DFT results

(101) facet of ZnF₂, reaction Zn(hfac)2* → Zn vacancy + Zn(hfac)2(g) at a top Zn atom (originally bonded to 5 F), 1.32 nm² cell by r2SCAN+rVV10 (remark: not checked against measurements; a state may be metastable; a structure isn't fully relaxed) -> E_des of the etch product 3.46 eV
(011̄2) face of α-AlF₃ after addition of one AlF₃ formula unit, reaction Al(CH3CN)2* + 3 F* → AlF3(CH3CN)2(g) at the added Al atom (originally bonded to 5 F), 1.92 nm² cell by r2SCAN+rVV10 (remark: not checked against measurements; a state may be metastable) -> E_des of the etch product 4.06 eV
fluorinated monoclinic ZrO2(-111), with 18.0 F per nm², reaction Zr(CH3)2* + 2 F* → Zr vacancy + ZrF2(CH3)2(g) at a top Zr atom (originally bonded to 6 F; already out on the surface, 6.4 Å from its lattice site), in a rebuilt form of the surface, 1.33 nm² cell by rev-vdW-DF2//r2SCAN+rVV10 (remark: not checked against measurements; includes a rearrangement of the surface; the surface has many rebuilt forms, and lower ones may exist; the surface is metastable, as it has a lower form) -> E_des of the etch product 1.57 eV
(110) facet of NiF₂, reaction Ni(NH3)* + 2 F* → Ni vacancy + NiF2(NH3)(g) at a top Ni atom (originally bonded to 5 F), 1.20 nm² cell by rev-vdW-DF2//r2SCAN+rVV10 (remark: not checked against measurements) -> E_des of the etch product 4.75 eV
(110) facet of CuBr, reaction Cu* + Br* → Cu vacancy + CuBr(g) at a top Cu atom (originally bonded to 3 Br), 1.78 nm² cell by r2SCAN+rVV10 (remark: not checked against measurements; the whole slab distorted, so it may not be the real surface) -> E_des of the etch product 2.92 eV
5-fold site on the FeF₃(011̄2) surface, reaction Fe(acac)* + 2 F* → Fe vacancy + FeF2(acac)(g) at a top Fe atom (originally bonded to 5 F), 1.33 nm² cell by HSE06-D3(BJ)//r2SCAN+rVV10 (remark: not checked against measurements) -> E_des of the etch product 4.10 eV
(001) facet of SnF₄, reaction Sn(CF3COO)2* + 2 F* → Sn vacancy + SnF2(CF3COO)2(g) at a top Sn atom (originally bonded to 6 F), 1.65 nm² cell by r2SCAN+rVV10 (remark: not checked against measurements; a state may be metastable) -> E_des of the etch product 3.70 eV
Ni(111) with one atom added on the surface, reaction Ni(HCOO)* → Ni(HCOO)(g) at the added Ni atom (originally bonded to 3 Ni), 1.30 nm² cell by rev-vdW-DF2//r2SCAN+rVV10 (remark: not checked against measurements) -> E_des of the etch product 3.50 eV
(110) facet of MgF₂, reaction Mg(N2H4)* + 2 F* → Mg vacancy + MgF2(N2H4)(g) at a top Mg atom (originally bonded to 5 F), 1.58 nm² cell by RPBE//r2SCAN+rVV10 (remark: not checked against measurements) -> E_des of the etch product 4.52 eV
GaF3(01-12) at its sixfold site, reaction GaBr3* → Ga vacancy + GaBr3(g) at a top Ga atom (originally bonded to 6 F), 2.01 nm² cell by HSE06-D3(BJ)//r2SCAN+rVV10 (remark: not checked against measurements; a state may be metastable) -> E_des of the etch product 2.26 eV
(111) facet of CdF₂, reaction Cd(C2H5)* + F* → Cd vacancy + CdF(C2H5)(g) at a top Cd atom (originally bonded to 7 F), 1.50 nm² cell by RPBE//r2SCAN+rVV10 (remark: not checked against measurements; a state may be metastable) -> E_des of the etch product 0.82 eV
β-Ga₂O₃(010) slab with a fluorinated surface holding 11.6 F per nm², reaction Ga(NH2)2* + F* → Ga vacancy + GaF(NH2)2(g) at a top Ga atom (originally bonded to 3 F and 2 O), 1.37 nm² cell by ωB97M-V//r2SCAN+rVV10 (remark: not checked against measurements; the surface is metastable, as it has a lower form) -> E_des of the etch product 6.15 eV
(011̄2) facet of InF₃, reaction In(en)* + 3 F* → In vacancy + InF3(en)(g) (en = ethylenediamine) at a top In atom (originally bonded to 6 F), 1.17 nm² cell by RPBE//r2SCAN+rVV10 (remark: not checked against measurements) -> E_des of the etch product 3.06 eV
5-fold site on the ScF₃(100) surface, reaction Sc(CF3COO)* + 2 F* → Sc vacancy + ScF2(CF3COO)(g) at a top Sc atom (originally bonded to 5 F), 1.62 nm² cell by r2SCAN+rVV10 (remark: not checked against measurements; includes a rearrangement of the surface; the vacancy's form may be peculiar to r2SCAN+rVV10) -> E_des of the etch product 5.80 eV
(111) facet of BaF₂, reaction BaH* + F* → Ba vacancy + BaHF(g) at a top Ba atom (originally bonded to 7 F), 1.48 nm² cell by HSE06-D3(BJ)//r2SCAN+rVV10 (remark: not checked against measurements) -> E_des of the etch product 5.80 eV
YF3(010) with one added YF3 unit, reaction Y(acac)2* + F* → YF(acac)2(g) at the added Y atom (originally bonded to 6 F), 1.66 nm² cell by HSE06-D3(BJ)//r2SCAN+rVV10 (remark: not checked against measurements) -> E_des of the etch product 2.48 eV